DFT results

perovskite-type SrTiO₃ in which zirconium replaces 1 of the titanium atoms in 4 formula units, (001) film at -2% biaxial strain, space group P4, pseudocubic axes a ≤ b, single domain at 0 K and fixed strain by LDA (remark: the same calculation in r2SCAN+rVV10 missed its lab check; for one orientation of the dopants; the cell is polar, so this may be a frozen ferroelectric's response; omits the quantum motion that keeps real SrTiO3 non-polar) -> average static dielectric constant 75.4, out-of-plane static dielectric constant 41.7, zero-frequency relative permittivity along a 92.2, static relative permittivity along the b axis 92.2, static dielectric constant along c 41.7
W substituting for Hf in free-standing monolayer 1T-HfS₂ by rev-vdW-DF2 (remark: such values missed their lab check) -> (0/−1) charge transition level above the VBM 0.91 eV, (0/−1) charge transition level below the CBM 0.32 eV, vacuum-aligned ε(0/-1) -5.61 eV
NH₂⁻ + MoF₄ fragmentation channel in DEA to gaseous MoF₄(NH₂) by r²SCAN-D4//ωB97X-D3(BJ) (remark: not checked against measurements) -> thermochemical threshold E_th(0 K) 2.61 eV
gas-phase reaction RuCpEt(CO)2 → RuCp(CO)2 + Et by a collision-limit estimate on ωB97M-V//PBE0-D3(BJ) (remark: not checked against measurements) -> common logarithm of an upper bound on the high-pressure-limit rate constant in s⁻¹ at 200 °C -3.9, common logarithm of an upper bound on the high-pressure-limit rate constant in s⁻¹ at 300 °C 0.3, common logarithm of an upper bound on the high-pressure-limit rate constant in s⁻¹ at 400 °C 3.2
the gas-phase dissociation POI → PO + I by ωB97M-V//ωB97X-D3(BJ) (remark: not checked against measurements) -> 0 K bond dissociation energy 2.26 eV
near-interface O vacancy in SiO₂/Si₃N₄, 0.2 Å into the amorphous Si3N4 from interface 1 by TASK (remark: one site in one model; one charge is only metastable; the glass itself may hold the carrier; the defect moves or rebonds away from this site; the same calculation in HSE06 missed its lab check) -> +2/+1 CTL referenced to the VBM of amorphous Si₃N₄ -0.16 eV, +2/0 CTL referenced to the VBM of amorphous Si₃N₄ -0.64 eV
vanadium on Mo's site in free-standing monolayer 2H-MoTe2 by rev-vdW-DF2 (remark: not checked against measurements) -> neutral formation energy with elemental references body-centred cubic vanadium and molybdenum 0.12 eV
rock-salt ZrC (No. 225) by RPBE//rev-vdW-DF2 (remark: not checked against measurements) -> heat of formation at 298 K from harmonic phonons -0.870 eV per atom
the transition state of the gas-phase addition MoO2Cl2 + NH3 → Mo(NH2O)(OH)Cl2, singlet path, step 1 of 2 by ωB97X-D3(BJ) (remark: spin-contaminated) -> scissile H–N bond distance 1.03 angstrom, Mayer bond order of the reaction's scissile H–N bond 0.91, H-O bond distance (bond that forms during the reaction) 2.12 angstrom, Mayer bond order of the new H–O bond made by the reaction 0.00, N-O bond distance (bond that forms during the reaction) 3.86 angstrom, Mayer bond order of the new N–O bond made by the reaction 0.00
the gas-phase reaction InMe2(NHEt) → InMe2(NH2) + C2H4 by PBE0-D3(BJ) -> imaginary frequency of the transition state (absolute value) 1081 cm⁻¹, d_TS(C-H), breaking bond 1.703 angstrom, d_TS(N-C), breaking bond 1.537 angstrom, length of the incipient N-H bond at the first-order saddle point 1.155 angstrom
W(110) (clean surface), MoOCl4 adsorbed on a full inhibitor layer of (dimethylamino)trimethylsilane (bound by SiMe3(NMe2) → SiC5H14N* + ½ H2; 2.0 per nm²), 1.48 nm² cell by r²SCAN+rVV10 (remark: the inhibitors move aside, over an unknown barrier) -> closest Cl···W contact, Cl of the molecule to W of the surface 2.44 angstrom, closest O···W contact, O of the molecule to W of the surface 1.85 angstrom, closest Mo···W contact, Mo of the molecule to W of the surface 2.59 angstrom, z-position of the precursor Mo relative to the top heavy atom of the undisturbed layer -2.6 angstrom, net molecular charge in the adsorbed state (Bader partitioning) -2.25 e
gas-phase oxidative addition of CH₃OH to Pt(CH₃)₂ to form PtH(CH₃O)(CH₃)₂ by transition-state theory with Eckart tunneling on r²SCAN-D4//ωB97X-D3(BJ) (remark: the same calculation in ωB97M-V missed its lab check on rates; may be far slower at low pressure) -> log₁₀ of the second-order rate constant (cm³ molecule⁻¹ s⁻¹) in the infinite-pressure limit at 100 °C -20.2, log₁₀ of the second-order rate constant (cm³ molecule⁻¹ s⁻¹) in the infinite-pressure limit at 200 °C -18.9, log₁₀ of the second-order rate constant (cm³ molecule⁻¹ s⁻¹) in the infinite-pressure limit at 300 °C -18.0, log₁₀ of the second-order rate constant (cm³ molecule⁻¹ s⁻¹) in the infinite-pressure limit at 400 °C -17.4
Ru self-diffusion along the coincidence interface of Ru(0001) with N-terminated wurtzite AlN(000-1), matched at 4:3 surface cells, rotated by 30°, AlN strained by 0.5% and 0.5% by r²SCAN (remark: this method missed its lab check; an idealized interface) -> activation enthalpy of diffusion in the [21̄1̄0] direction, including any defect formation enthalpy 2.91 eV, activation enthalpy of diffusion in the [011̄0] direction, including any defect formation enthalpy 2.91 eV, activation energy in the easiest direction minus the bulk value -2.36 eV
beta-Si₃N₄, N vacancy defect next to a Si vacancy defect, in its lowest form at each charge by HSE (remark: not checked against measurements) -> minimum eigenvalue of the elastic dipole tensor P(q = -1), electron chemical potential at the VBM (positive for a defect that expands the host) -24.2 eV, elastic dipole P_mid (intermediate eigenvalue, positive for outward expansion of the crystal), charge -1, E_F = VBM -7.7 eV, maximum principal elastic dipole, charge -1, E_F − E_VBM = 0 (positive for expansion) -4.6 eV
gas-phase reaction AsCl2(NHtBu) → AsCl2 + NHtBu by CCSD(T)//PBE0-D3(BJ) (remark: not checked against measurements) -> enthalpy of bond dissociation at 298 K 276.2 kJ/mol
gas-phase ligand exchange Al(CH3CH(CH3)O)(CH3)2 + SiH2Cl2 → Al(CH3CH(CH3)O)(CH3)Cl + SiH2ClCH3 by transition-state theory with Eckart tunneling on r²SCAN-D4//ωB97X-D3(BJ) (remark: not checked against measurements) -> log₁₀ of the second-order rate constant (cm³ molecule⁻¹ s⁻¹) in the infinite-pressure limit at 100 °C -25.3, log₁₀ of the second-order rate constant (cm³ molecule⁻¹ s⁻¹) in the infinite-pressure limit at 200 °C -23.4, log₁₀ of the second-order rate constant (cm³ molecule⁻¹ s⁻¹) in the infinite-pressure limit at 300 °C -22.1, log₁₀ of the second-order rate constant (cm³ molecule⁻¹ s⁻¹) in the infinite-pressure limit at 400 °C -21.2
Si₃₂C₁₆O₄₈H₃₂ supercell representing OSG (SiCOH) with one CH₂ bridge per three oxygen bridges, reaction Si-C + H2 → Si-H + H-C of one molecule with one Si-C bond, at one 1.87 Å bond picked as typical, with the attacked Si bonded to 1 O and 3 C, and the leaving C to 2 H and 2 Si at angles of 109°, 110° and 116° to the bond by rev-vdW-DF2 on r²SCAN+rVV10 geometries (remark: not checked against measurements; the glass is a bond-switching model) -> energy of the pre-reaction complex relative to the gas-phase molecule and the bare glass -0.08 eV
180° ferroelectric domain wall parallel to (010) in the polar orthorhombic (Pca2_1) phase of HfO₂, with the tetragonal pattern reversed and the polar layers in register, which is locally Pbca, strained across the polar axis by 0% along a and +1.5% along b by HSE06 on r²SCAN+rVV10 geometries (remark: not checked against measurements) -> calculated band gap (of a single domain, on the supercell's k-mesh) 6.09 eV, calculated band gap (with the walls, on the supercell's k-mesh) 5.99 eV, E_VBM − E_VBM(single domain) -0.01 eV, conduction band edge relative to a single domain's -0.11 eV
gaseous SiOF, name: fluorooxosilicon by ωB97X-D3(BJ) -> vibrational zero-point energy 0.148 eV
first transition state in the aqueous oxidation of the Ge-Si bond of Ge(SiH3)(OH)2-SiH3 (a cluster model of SiGe) by HO2⁻, 1 further explicit water, etchant at 1 mol/L, multistep oxidation; at this point: Si-O forms by B3LYP-D4/C-PCM -> Ge–Si(leaving group) distance 2.399 angstrom, absolute value of the imaginary frequency 98 cm⁻¹
wurtzite GaN (No. 186), B substitutional on Ga, net spin 1 μB at charge +1 and 0 μB at charge 0 by HISS (remark: this method missed its lab check) -> (+1/0) charge transition level above the VBM 0.63 eV, (+1/0) charge transition level below the CBM 3.43 eV
V_O near the Si₂N₂O/Si(001) interface, 1.8 Å into the amorphous Si2N2O from interface 2, at a site bonded to 2 Si by HISS (remark: one site in one model; shallow levels aren't counted; a lower state of another sort isn't counted) -> ground-state charge state in the p-type limit (E_F at the Si VBM) 2 e, equilibrium defect charge for the Fermi level at E_C of Si 0.00 e
perovskite CaTiO3 with 1 Sc for Ti and 1 Ta for Ti in 8 formula units, lowest arrangement found, stress-free, space group P1, pseudocubic axes a ≤ b ≤ c by GGA-PBEsol (remark: not checked against measurements) -> lattice parameter a 3.824 angstrom, b lattice parameter 3.839 angstrom, unit-cell edge length c 3.849 angstrom, V/f.u. 56.49 Å^3, average M–X–M angle between connected octahedra 152.0 °, max(abs(α − 90°), abs(β − 90°), abs(γ − 90°)) 1.4 °
zinc-blende InP (F-43m), Au on In's site by HSE (remark: spin-orbit coupling matters here, and is left out; may be too deep; less sure for a partly filled d or f shell) -> (0/−1) charge transition level above the VBM 0.46 eV, (0/−1) charge transition level below the CBM 0.95 eV, (−1/−2) charge transition level above the VBM 0.88 eV, (−1/−2) charge transition level below the CBM 0.54 eV
Σ31 (7-32)[11-2] symmetric tilt grain boundary in CsCl-type IrAl by r²SCAN -> distance from the center of the largest interstitial hole to the nearest nucleus 2.28 angstrom
Al₃Sc (No. 221), Sb substitutional on Sc by r²SCAN + defect scattering theory (remark: not checked against measurements) -> dilute-limit defect resistivity per at.% 10.9 μΩ cm per at.%
bare C-type (bixbyite) In₂O₃(111), etch step CF4(g) → CF3 (on 1 O) + F (on 2 In) (CF4 breaking its C-F bond), 1.78 nm² cell by rev-vdW-DF2//r²SCAN+rVV10 (remark: not checked against measurements) -> E_a (from the adsorbed state) 1.90 eV, transition-state energy minus the sum of the isolated reactant energies 1.67 eV, reverse barrier 3.66 eV, overall energy barrier (largest rise from any state to a later one) 1.90 eV
(2×1)-reconstructed Si(100) carrying one F on every dimer atom, etch step (*Ge)2(*GeF)SiF + F2(g) → (*Ge)2SiF2 + *GeF2 (F2 breaking the Si-Ge dimer bond; Ge in place of three of the site's Si neighbours), 1.18 nm² cell by ωB97M-V//r²SCAN+rVV10 (remark: not checked against measurements) -> reaction energy from the separated reactants to the product -7.75 eV
gaseous Al(EtCp)Me, name: (ethylcyclopentadienyl)(methyl)aluminium by ωB97M-V//ωB97X-D3(BJ) -> E(cation//cation) − E(cation//neutral) -1.17 eV, anion relaxation energy, E(rearranged minimum) − E(neutral geometry) -0.71 eV
reaction LuOF(g) + e⁻ → LuF(g) + O⁻(g) by r²SCAN-D4//ωB97X-D3(BJ) (remark: not checked against measurements) -> thermochemical threshold E_th(0 K) 4.17 eV
bare Cu(111), reaction IMe → C5H7N2* + H* (by C-H scission; IMe = 1,3-dimethylimidazol-2-ylidene), 0.88 nm² cell, gas at 10 Pa by transition-state theory on rev-vdW-DF2//r²SCAN+rVV10 (remark: this method missed its lab check on sticking probabilities) -> Arrhenius E_a of the reaction from the adsorbed state at 250 °C 1.00 eV, log k (base 10, k in s⁻¹) for the surface reaction from the adsorbed state at 250 °C 2.6, lg(k_rev/s⁻¹), T = 250 °C 5.8, log10 of the reaction probability at 250 °C -1.3
gaseous SO(OH)2⁺, doublet, cation of: sulfurous acid by ωB97X-D3(BJ) -> vibrational zero-point energy 0.904 eV, lowest normal-mode frequency (harmonic) 180 cm⁻¹, highest harmonic vibrational frequency 3670 cm⁻¹